Simulation summary

shorted capacitor of wurtzite Al0.67Sc0.33N (0001) on Ti-ended TiN(111) and under Ru(0001), 8 cation planes thick, ordered alloy with zigzag chains of the rarer cation, rock-salt TiN and hcp Ru strained to fit the film, abrupt single-domain model, polarized toward the top interface
functional: PBEsol on r2SCAN+rVV10 geometries
remark: not checked against measurements; the bottom electrode is strained by up to 5.6%
normal component of the electric field within the film (negative if directed against the polarisation): 4.9 MV/cm

the aqueous cleavage of the Si-O bond of Si(OH)2F-OSi(OH)3 (a cluster model of SiO2) by F⁻, 3 further explicit waters, etchant at 1 mol/L, associative path
functional: ωB97M-V/SMD//B3LYP-D4
remark: this method missed its lab check
free energy of activation ΔG_act (25 °C, max. rise from reactants or any prior minimum): 65.4 kJ/mol
log10 of the Eyring rate constant per bond (s⁻¹) at 25 °C and 1 M etchant: 1.3
base-10 logarithm of the second-order rate constant per bond in L/(mol·s) from the Eyring equation at 25 °C and infinite dilution: 3.7